crystal & symmetry & functional & energy span of the middle 80% of the occupied copper d-projected density of states [eV] \\
\hline
SrCuBi intermetallic & P6$_3$/mmc & r2SCAN & 1.38 \\